Computed values

Formula & Symmetry & System & Theory & Theoretical band gap [eV] \\
\hline
CaBiS2Br & C2/m, No. 12 & +3% isotropic strain within the (010) plane & TASK & 3.04 \\
Mg3HgTe4 & P-43m, No. 215 & uniaxial ε_[001] = +3%, ε_⊥ = 0 & hybrid DFT (HSE06) & 1.85 \\
CaAl2C2 & P-3m1, No. 164 & - & DFT (LDA) & 0.77 \\
GeC (germanium carbide) & P42/mnm, No. 136 & - & hybrid DFT (HSE06) & 3.05 \\
Pb4Se3Te & Cmmm, No. 65 & - & HSE12 & 0.78 \\
LaYPtRh & Amm2, No. 38 & - & optPBE-vdW & 0.00 \\
Cu2ZnCdV2O8 & C2/m, No. 12 & - & hybrid DFT (HSE06) & 2.34 \\
HgPb3STe3 & R3m, No. 160 & - & HISS & 1.15 \\
SrCaNi2Zn & Imm2, No. 44 & - & hybrid DFT (HSE06) & 0.00 \\
CdZn3Se3Te & Cm, No. 8 & - & GW (G0W0@r2SCAN) & 1.56 \\
Cs2NaTlF6 & Fm-3m & - & B3LYP & 5.74 \\
IrGaGe & F-43m, No. 216 & - & HISS & 0.00 \\
KTlS3 & Cmc21, No. 36 & +3.38% [001]/[010] shear strain & GW (G0W0@HSE06) & 2.26 \\
Hf3TiRh2 & P4mm, No. 99 & - & r2SCAN+SOC & 0.00 \\
half-Heusler TaRuSb & - & [001] axis strained uniaxially by +1.2% & DD-RSH-CAM & 1.05 \\
AuF2 (gold(II) fluoride) & Cmce, No. 64 & - & DFT (LDA) & 0.00 \\